DFT results

- Na2CsNbO4 (space group I-42m), -1% biaxial strain in the (001) plane: DFT (r2SCAN) strain normal to the (001) plane 1.016 %
- BeHg4Se5 (space group I-4), +2% biaxial strain in the (001) plane: DFT (r2SCAN) strain normal to the (001) plane -2.714 %
- scheelite-type ScVO4 (space group I4_1/a), -1.5% biaxial strain in the (001) plane: DFT (r2SCAN) strain normal to the (001) plane 1.487 %
- SrSeO4 (space group I4_1/a), -0.75% biaxial strain in the (001) plane: DFT (r2SCAN) strain normal to the (001) plane 0.693 %
- Al3PAs2 (space group I-4m2), -1% biaxial strain in the (001) plane: DFT (r2SCAN) strain normal to the (001) plane 0.953 %
- Cu2HgSiSe4 (space group I-42m), -1.5% biaxial strain in the (001) plane: hybrid DFT (HSE06) strain normal to the (001) plane 1.917 %
- YZnSn2 (space group P4/nmm), +0.5% biaxial strain in the (001) plane: DFT (r2SCAN) strain normal to the (001) plane -0.484 %
- LiNi2P2 (space group I4/mmm), +3% biaxial strain in the (001) plane: DFT (r2SCAN) strain normal to the (001) plane -2.127 %
- Nb3Pd2 (space group I4/mmm), -3% biaxial strain in the (001) plane: DFT (r2SCAN) strain normal to the (001) plane 2.262 %
- MgZn2O3 (space group I4/mmm), +0.8% biaxial strain in the (001) plane: DFT (r2SCAN) strain normal to the (001) plane -0.763 %
- ordered BaZr0.5Ti0.5N2 (space group P4mm), -1.2% biaxial strain in the (001) plane: hybrid DFT (HSE06) strain normal to the (001) plane 1.489 %
- BaNiSn3 (space group I4mm), +1% biaxial strain in the (001) plane: DFT (r2SCAN) strain normal to the (001) plane -0.717 %